{"compound": "HfTaS₂Se₂", "space_group": "Cm", "system": "Bi-for-Se substitution (Bi(Se)) (next to 3 Ta), site fraction 1/12", "method": "r2SCAN+D3(BJ)", "energy of substitution [eV]": 2.20}
{"compound": "15R-ZnS", "space_group": "R3m", "system": "Te substituting for S (site 1 of 5), 1 in 15", "method": "rMS-RPBEl", "remark": "doubtful: it includes the strain energy of another functional's geometry", "energy of substitution [eV]": 0.95}
{"compound": "Zn2MnPN4", "space_group": "Fmm2", "system": "In substituting for Zn, 1 in 8", "method": "SOGGA", "remark": "doubtful: it includes the strain energy of another functional's geometry", "energy of substitution [eV]": 0.74}
{"compound": "ZrIr₂In", "space_group": "P4/mmm", "system": "Ta-for-Zr substitution (Ta(Zr)), site fraction 1/8", "method": "r2SCAN+SOC", "remark": "doubtful: it includes the strain energy of another functional's geometry", "energy of substitution [eV]": 1.39}
{"compound": "CuNiP", "space_group": "F4̄3m", "system": "Au-for-Ni substitution (Au(Ni)), site fraction 1/8", "method": "mBEEF", "remark": "doubtful: it includes the strain energy of another functional's geometry", "energy of substitution [eV]": 1.24}
{"compound": "MgCu5O8", "space_group": "I-4m2", "system": "Ag substituting for Cu (4-fold site), 1 in 10", "method": "N12", "remark": "not the ground state; doubtful: it includes the strain energy of another functional's geometry", "energy of substitution [eV]": 1.27}
{"compound": "W3Se2Te4", "space_group": "P-6m2", "system": "Br substituting for Se, 1 in 8", "method": "MACE-MPA-0 (machine-learned potential)", "remark": "doubtful: it includes the strain energy of another functional's geometry", "energy of substitution [eV]": 0.71}
{"compound": "3R-CuInO₂", "system": "Pd-for-In substitution (Pd(In)), site fraction 1/7", "method": "PET-OMat-S (machine-learned potential)", "energy of substitution [eV]": 3.27}
{"compound": "ZnAl₃", "space_group": "C2/m", "system": "Ga-for-Zn substitution (Ga(Zn)), site fraction 1/9", "method": "MACE-MPA-0 (machine-learned potential)", "energy of substitution [eV]": 0.00}
{"compound": "La₂Cu₄AlSn₃", "space_group": "C222", "system": "In-for-Sn substitution (In(Sn)) (4-fold site), site fraction 1/9", "method": "MACE-MPA-0 (machine-learned potential)", "energy of substitution [eV]": 0.35}
{"compound": "HfPt₃Se₆Te₂", "space_group": "P3m1", "system": "Bi-for-Se substitution (Bi(Se)) (site 2 of 6), site fraction 1/18", "method": "rVV10", "energy of substitution [eV]": 0.47}
{"compound": "orthorhombic Cu₂GeSe₃", "system": "Pt-for-Ge substitution (Pt(Ge)), site fraction 1/5", "method": "optB88-vdW", "remark": "doubtful: it includes the strain energy of another functional's geometry", "energy of substitution [eV]": 0.81}
{"compound": "Hf₃Ir₂Au₃", "space_group": "P6̄2m", "system": "Li-for-Au substitution (Li(Au)), site fraction 1/9", "method": "HSE06", "remark": "doubtful: it includes the strain energy of another functional's geometry", "energy of substitution [eV]": 0.40}
{"compound": "Zr2GaN", "space_group": "P63/mmc", "system": "Hf substituting for Zr, 1 in 16", "method": "HSE06", "energy of substitution [eV]": 0.15}
{"compound": "CaTiO3", "space_group": "Imma", "system": "S substituting for O (4-fold site), 1 in 24", "method": "r2SCAN", "energy of substitution [eV]": 4.43}
{"compound": "B2 IrAl", "system": "vanadium-for-Ir substitution, site fraction 1/16", "method": "r2SCAN", "energy of substitution [eV]": 0.92}
{"compound": "La₇Ni₁₆", "space_group": "Fmm2", "system": "Pt-for-Ni substitution (Pt(Ni)) (6-fold site), site fraction 1/32", "method": "r2SCAN+rVV10", "energy of substitution [eV]": -1.45}
{"compound": "ordered In₀.₇₅Al₀.₂₅As₀.₂₅Sb₀.₇₅", "space_group": "Pmm2", "system": "Ge-for-Al substitution (Ge(Al)), site fraction 1/4", "method": "PBEsol", "remark": "doubtful", "energy of substitution [eV]": 0.89}
{"compound": "Pd₃In₇", "space_group": "Im3̄m", "system": "Ni-for-Pd substitution (Ni(Pd)), site fraction 1/12", "method": "PBEsol", "energy of substitution [eV]": 0.87}
{"compound": "Ti₂Ag", "space_group": "I4/mmm", "system": "Y-for-Ti substitution (Y(Ti)), site fraction 1/18", "method": "HSE06", "energy of substitution [eV]": 0.79}
{"compound": "WMoSi₃C₅", "space_group": "R3m", "system": "P-for-C substitution (P(C)) (next to 1 Mo and 3 Si), site fraction 1/20", "method": "HSE06", "remark": "doubtful: it includes the strain energy of another functional's geometry", "energy of substitution [eV]": 0.20}
{"compound": "CsVN2", "space_group": "Fd-3m", "system": "Nb substituting for V, 1 in 8", "method": "HSE06", "energy of substitution [eV]": -0.09}
{"compound": "BaCu3S3", "space_group": "R-3", "system": "Cl substituting for S, 1 in 12", "method": "PBEsol", "energy of substitution [eV]": -0.72}
{"compound": "BaPt₄Si₄", "space_group": "I4/m", "system": "Sr-for-Ba substitution (Sr(Ba)), site fraction 1/4", "method": "r2SCAN", "energy of substitution [eV]": 0.05}
{"compound": "NaO", "space_group": "P6₃/mmc", "system": "S-for-O substitution (S(O)), site fraction 1/16", "method": "r2SCAN+D3(BJ)", "energy of substitution [eV]": 0.72}
{"compound": "melilite-type Ba₂CuGe₂O₇", "system": "P-for-O substitution (P(O)) (next to 2 Ge), site fraction 1/28", "method": "SevenNet-l3i5 (machine-learned potential)", "energy of substitution [eV]": 5.02}
{"compound": "InSb₂O₄Br", "space_group": "P4/mmm", "system": "Cl-for-Br substitution (Cl(Br)), site fraction 1/4", "method": "HSE06", "remark": "doubtful: it includes the strain energy of another functional's geometry", "energy of substitution [eV]": -0.26}
{"compound": "PdCuGaO₄", "space_group": "Imma", "system": "Sn-for-Pd substitution (Sn(Pd)), site fraction 1/4", "method": "r2SCAN+rVV10", "energy of substitution [eV]": -3.14}
{"compound": "Y₃Zn", "space_group": "P4/mmm", "system": "Ga-for-Zn substitution (Ga(Zn)), site fraction 1/8", "method": "PBEsol", "energy of substitution [eV]": -0.57}
{"compound": "ThSi2-type YSi2", "space_group": "I41/amd", "system": "La substituting for Y, 1 in 10", "method": "r2SCAN+SOC", "remark": "doubtful: it includes the strain energy of another functional's geometry", "energy of substitution [eV]": -0.26}
{"compound": "LaZnC", "space_group": "C2/m", "system": "Ni-for-Zn substitution (Ni(Zn)), site fraction 1/8", "method": "HSE06", "remark": "doubtful: it includes the strain energy of another functional's geometry", "energy of substitution [eV]": 0.36}
{"compound": "L12 FePd₃", "system": "Pt-for-Fe substitution (Pt(Fe)), site fraction 1/8", "method": "OFR2", "remark": "doubtful: it includes the strain energy of another functional's geometry", "energy of substitution [eV]": 0.10}